| formula | space group | functional | volume [Å³/atom] |
|---|---|---|---|
| lithium metahafnate (Li2HfO3) | Immm, no. 71 | r²SCAN | 9.8 |